Simulation summary

elementary step CCHN* → CHC* + N* at the Co/Si-terminated (110) surface of CoSi₂ by rev-vdW-DF2 (remark: not checked against measurements) → reaction energy with each species adsorbed separately 0.66 eV
amorphous gallium-zinc oxide (1:2 Ga:Zn), Zn atom (bonded to 4 O at 1.89 to 2.02 Å) (the higher in coupling of 2 such), no defects, quench #7 by r2SCAN with semicore states (remark: such values missed their lab check; a learned potential made the glass) → ⁶⁷Zn C_Q 26.3 MHz
zinc-blende ZnS, Ag atom occupying a Zn lattice site adjacent to an Al atom occupying a Zn lattice site (Ag_Zn–Al_Zn), ground-state configuration in each charge state by HSE06 (remark: not checked against measurements) → ΔE^f (q = +1, E_F = E_v, hydrostatic, ΔV/V_0 = -1.5%) 59 meV, ΔE^f (q = +1, E_F = E_v, hydrostatic, ΔV/V_0 = +1.5%) -57 meV, ΔE_f at -2% biaxial strain in the (001) plane, lowest-energy defect orientation, q = +1, E_F = E_VBM 59 meV, ΔE_f at +2% biaxial strain in the (001) plane, lowest-energy defect orientation, q = +1, E_F = E_VBM -62 meV, formation enthalpy change of the defect in charge state +1 with uniaxial loading along [110] to -1% strain, preferred orientation, Fermi energy at the valence-band edge 26 meV, formation enthalpy change of the defect in charge state +1 with uniaxial loading along [110] to +1% strain, preferred orientation, Fermi energy at the valence-band edge -20 meV
bare C54-TiSi2(001), C atom (in C3CoO3; bonded to O and Co, and to Ti of the surface; one of 2 alike) of reacted Co(CO)3(NO) (split into C3CoO3 (on Si and Ti), N (on Si and Ti) and O (on Si and Ti)), coverage 0.64 per nm² by RPBE ΔSCF on r2SCAN+rVV10 geometries (remark: its lab check passed, but had no case like this; the thin slab distorts; the surface is metastable, as it has a lower form; other products may be lower) → C 1s BE (vs. E_F, one-point calibration to experiment) 286.01 eV
beta-gallium oxide, Be atom occupying a Ga lattice site adjacent to a Li atom occupying a Ga lattice site (Be_Ga–Li_Ga), charge -2, spin 1/2, on the Ga site with 4 O at a mean 1.84 Å and the Ga site with 6 O at a mean 2.00 Å, about C1 symmetry, nucleus: Ga with 4 O at 1.82 to 1.86 Å, 3.57 Å from the atom with the most spin by PBEsol on HSE06 geometries → ⁶⁹Ga quadrupole coupling constant -19.9 MHz, spin density integrated over the atom's Voronoi cell 0.000 electrons
wurtzite GaN in P63mc, Cd on Ga's site next to Mg on Ga's site, net spin 1 μB at charge -1 and 0 μB at charge -2 by DD-r2SCAN (remark: the pair isn't bound at some charges) → double acceptor level (1-/2-) above E_v 1.41 eV, double acceptor level (1-/2-) below E_c 2.28 eV
R3m InGaZnO₄ with 25% of the Zn atoms replaced by B (3.1×10²¹ cm⁻³), periodically doped crystal, Ga and Zn segregated by layer, neutral dopants in a C_s configuration, cell held at the pristine r2SCAN size and shape, no spin-orbit interaction by LAK on r2SCAN geometries (remark: not checked against measurements; the host is distorted throughout the cell; another form is close in energy, and other methods may prefer it) → Fermi level position with respect to the conduction band edge (E_F − E_c) 1.868 eV
splitting of surface-bound HI into surface-bound H and I on (112)-oriented, Si-terminated tetragonal WSi₂ predosed with oxygen to a surface density of 14.5 atoms/nm², A = 1.24 nm² by RPBE//rev-vdW-DF2 (remark: the layer has a lower arrangement that the search missed; the barrier may be too high, as the path starts above the reactants' lowest state; the surface itself rearranges; the layer rearranges into a higher form than its reference, and a lower one may exist; may include a further rebuilding of the surface) → E_TS − E(gas-phase reactant) 2.34 eV